Simulation summary

Compound & Symmetry & Case & Functional & Remark & Result \\
\hline
HfWMo2Si8 & Cmmm & neutral Mo vacancy, 24-atom cell, from the pure elements & SOGGA & doubtful: it includes the strain energy of another functional's geometry & formation energy E_f 4.55 eV \\
In₈P₃As₂Sb₃ & Cm & C-for-P substitution (CP) (site 1 of 3), 1 in 9 & hybrid DFT (HSE06) & doubtful: the cell isn't fully relaxed & calculated energy gap between occupied and unoccupied states 0.000 eV \\
Sc₅Si₂Te & Fmmm & I-for-Te substitution (ITe), 1 in 4 & DFT (PBEsol) & - & substitution energy 1.11 eV \\
intermetallic Ta₄Pt₄Al₃In & P-43m & - & r²SCAN+SOC & - & electron effective mass 0.23 m₀ \\